DFT results

formula  symmetry  case  functional  remark  result
alpha-quartz silica  P3₂21, No. 154  Al replacing Si (AlSi), charge 0, spin 1/2, about C1 symmetry, nucleus: Si with 4 O at 1.60 to 1.62 Å, 3.56 Å from the atom with the most spin  DFT-HSE06  HSE06, which gave the structure, may spread the hole too far  Voronoi spin population of the atom 0.000 electrons; Np↑ − Np↓ in the atom's PAW sphere -0.001 electrons
4H-silicon carbide  P6₃mc, No. 186  O–F complex (O_{C}–Fᵢ), 4H polytype, charge 0, spin 1/2, on the quasi-cubic site of C, about Cs symmetry, nucleus: Si with 4 C at 1.87 to 1.89 Å, 2.73 Å from the atom with the most spin, mean of 2 alike  PBEsol on HSE06 geometries  -  Voronoi spin population of the atom 0.049 electrons
diamond cubic Si  Fd-3m  Co on Si's site, charge -1, spin 1, about Cs symmetry, nucleus: Si with 4 Si at 2.34 to 2.36 Å, 5.93 Å from the atom with the most spin  r2SCAN on HSE06 geometries  -  Voronoi spin population of the atom 0.019 electrons
β-silicon nitride  -  Mg replacing Si (MgSi), charge 0, spin 1, about Cs symmetry, nucleus: Si with 4 N at 1.72 to 1.74 Å, 1.74 Å from the atom with the most spin  r2SCAN on HSE06 geometries  -  Voronoi spin population of the atom -0.002 electrons